{"compound": "B2 NiMn", "method": "revPBE", "N(E) within ~0.2 eV of EF [states/eV per atom]": 0.750, "average vF [10⁵ m/s]": 3.484, "spin polarisation near the Fermi level [%]": -64.39, "largest single-site spin moment (m_max) [μB]": 3.426}
{"compound": "CaMnFeAs2", "space_group": "I-4m2", "method": "LAK", "N(E) within ~0.2 eV of EF [states/eV per atom]": 0.482, "spin polarisation near the Fermi level [%]": -1.74, "largest single-site spin moment (m_max) [μB]": 3.304}
{"compound": "cobalt nickel silicide CoNiSi4", "space_group": "P4/mmm", "method": "LAK", "N(E) within ~0.2 eV of EF [states/eV per atom]": 0.177}
{"compound": "rutile niobium dioxide", "method": "LDA", "N(E) within ~0.2 eV of EF [states/eV per atom]": 0.509}
{"compound": "platinum aluminum phosphide Pt5AlP", "space_group": "P4/mmm", "system": "using the Pt5InP cell parameters", "method": "PBE", "N(E) within ~0.2 eV of EF [states/eV per atom]": 0.181}
{"compound": "AuTe2I", "space_group": "Pmma", "system": "(010) in-plane biaxial strain of +1.5%", "method": "r2SCAN", "remark": "doubtful", "N(E) within ~0.2 eV of EF [states/eV per atom]": 0.101}
{"compound": "strontium cadmium antimonide SrCd2Sb2", "space_group": "P-3m1", "system": "(10-10) in-plane biaxial strain of +0.75%", "method": "PBE", "N(E) within ~0.2 eV of EF [states/eV per atom]": 0.029, "total energy per atom referenced to zero strain [meV atom⁻¹]": 0.562, "avg. in-plane stress (+ = tension) [GPa]": 0.519}
{"compound": "vanadium niobium tungsten carbide VNb2WC4", "space_group": "Pmm2", "system": "using the TaNb2WC4 cell parameters", "method": "revPBE", "N(E) within ~0.2 eV of EF [states/eV per atom]": 0.724}
{"compound": "InGaPBi", "space_group": "Pmm2", "method": "revPBE", "N(E) within ~0.2 eV of EF [states/eV per atom]": 0.096}
{"compound": "ordered Cr2Ga0.5In0.5C", "space_group": "P-6m2", "method": "LDA", "N(E) within ~0.2 eV of EF [states/eV per atom]": 0.904}
{"compound": "NbSiC2", "space_group": "P63mc", "method": "PBEsol", "N(E) within ~0.2 eV of EF [states/eV per atom]": 0.429}
{"compound": "intermetallic TaMoRe2", "space_group": "P2/m", "method": "PBE", "N(E) within ~0.2 eV of EF [states/eV per atom]": 0.793, "average vF [10⁵ m/s]": 5.302}